Simulation summary

When Y4NSe2S in #10 is calculated with r2SCAN meta-GGA, the C44 is 77.6 GPa, the C55 is 70.0 GPa, the C66 is 68.0 GPa, the C15 is -20.4 GPa, the C25 is 22.8 GPa and the C35 is -0.7 GPa.
When GdTa4O12 in #6 is calculated with r2SCAN meta-GGA, the C11 is 188 GPa, the C12 is 59.9 GPa, the C13 is 73.4 GPa, the C22 is 245 GPa, the C23 is 69.6 GPa and the C33 is 212 GPa.
We ran r2SCAN meta-GGA on Hf4N3 in C2/m and found that its C46 is 7.1 GPa.
When Sr(NO2)2·H2O in #4 is calculated with r2SCAN meta-GGA, the C44 is 15.2 GPa, the C55 is 15.4 GPa, the C66 is 24.1 GPa, the C15 is 2.5 GPa, the C25 is 1.6 GPa and the C35 is 0.0 GPa.
We ran r2SCAN meta-GGA on Pd5Au4Bi in #123 (remark: elastically unstable) and found that its C11 is 151 GPa, its C12 is 156 GPa, its C13 is 130 GPa, its C33 is 198 GPa, its C44 is 58.7 GPa and its C66 is 74.1 GPa.
When Pb4MnSb6S14 in P21/c is calculated with r2SCAN meta-GGA, the C11 is 42.9 GPa, the C12 is 16.8 GPa, the C13 is 25.6 GPa, the C22 is 45.5 GPa, the C23 is 19.6 GPa and the C33 is 46.4 GPa.
When Ba2IrPdN in #123 is calculated with r2SCAN+rVV10, the C11 is 108 GPa, the C12 is 33.3 GPa, the C13 is 26.1 GPa, the C33 is 351 GPa, the C44 is 14.8 GPa and the C66 is 21.4 GPa.
When La4PtAgAu2 in #166 is calculated with r2SCAN meta-GGA, the C11 is 86.7 GPa, the C12 is 69.6 GPa, the C13 is 58.6 GPa, the C33 is 93.3 GPa, the C44 is 17.4 GPa and the C14 is 4.9 GPa.
We ran r2SCAN meta-GGA on double perovskite Sr2CdWO6 in #14 and found that its C44 is 67.4 GPa, its C55 is 59.5 GPa, its C66 is 52.3 GPa, its C15 is 1.8 GPa, its C25 is -7.2 GPa and its C35 is 9.8 GPa.
When BaTi6O13 in #2 is calculated with r2SCAN meta-GGA, the C44 is 61.7 GPa, the C55 is 67.4 GPa, the C66 is 73.3 GPa, the C14 is 3.9 GPa, the C15 is 2.1 GPa and the C16 is -16.0 GPa.
We ran r2SCAN meta-GGA on Sc2PtGa in #11 and found that its C11 is 196 GPa, its C12 is 73.8 GPa, its C13 is 70.8 GPa, its C22 is 202 GPa, its C23 is 90.2 GPa and its C33 is 85.9 GPa.
We ran r2SCAN meta-GGA on MgZr5In6 in C2/m and found that its C44 is 61.5 GPa, its C55 is 40.6 GPa, its C66 is 52.0 GPa, its C15 is -7.8 GPa, its C25 is -5.4 GPa and its C35 is 11.8 GPa.
We ran r2SCAN meta-GGA on Ba2Au3Si in #25 and found that its C11 is 60.7 GPa, its C12 is 33.5 GPa, its C13 is 38.9 GPa, its C22 is 114 GPa, its C23 is 43.6 GPa and its C33 is 96.0 GPa.
We ran r2SCAN meta-GGA on La2AgIn3 in #8 and found that its C46 is 3.1 GPa.
When ordered Hf0.5Zr0.5Se0.5S2.5 in #6 is calculated with r2SCAN+rVV10, the C11 is 112 GPa, the C12 is 24.7 GPa, the C13 is 13.3 GPa, the C22 is 157 GPa, the C23 is 16.3 GPa and the C33 is 49.3 GPa.
When gaudefroyite (Ca4Mn3O3(BO3)3(CO3)) is calculated with r2SCAN+U, the C11 is 198 GPa, the C12 is 78.1 GPa, the C13 is 68.4 GPa, the C33 is 197 GPa and the C44 is 66.7 GPa.
We ran r2SCAN meta-GGA on GdPt2In in #194 and found that its C11 is 195 GPa, its C12 is 125 GPa, its C13 is 93.1 GPa, its C33 is 177 GPa and its C44 is 45.8 GPa.
When CaMgSn in #189 is calculated with r2SCAN meta-GGA, the C11 is 90.8 GPa, the C12 is 17.9 GPa, the C13 is 23.0 GPa, the C33 is 92.9 GPa and the C44 is 40.4 GPa.
When δ′-LiAl3 in Pm-3m is calculated with r2SCAN meta-GGA, the C11 is 147 GPa, the C12 is 31.5 GPa and the C44 is 45.6 GPa.
When TiPtGa2 in P4/mmm is calculated with r2SCAN meta-GGA, the C11 is 232 GPa, the C12 is 138 GPa, the C13 is 115 GPa, the C33 is 226 GPa, the C44 is 73.6 GPa and the C66 is 64.0 GPa.
We ran r2SCAN meta-GGA on SrMg3(P2O7)2 in #14 and found that its C11 is 156 GPa, its C12 is 53.1 GPa, its C13 is 63.0 GPa, its C22 is 146 GPa, its C23 is 57.1 GPa and its C33 is 213 GPa.
We ran r2SCAN+rVV10 on In(IO3)2(OH)·H2O in #2 and found that its C24 is -9.6 GPa, its C25 is 0.1 GPa, its C26 is 18.9 GPa, its C34 is -9.5 GPa, its C35 is 3.8 GPa and its C36 is 4.6 GPa.
We ran r2SCAN meta-GGA on Y2AgS in #63 and found that its C44 is 39.6 GPa, its C55 is 58.8 GPa and its C66 is 13.1 GPa.
When BaTiGeO5 in #15 is calculated with r2SCAN meta-GGA (remark: elastically unstable), the C44 is -32.8 GPa, the C55 is 77.5 GPa, the C66 is 48.0 GPa, the C15 is 48.4 GPa, the C25 is 3.8 GPa and the C35 is -24.1 GPa.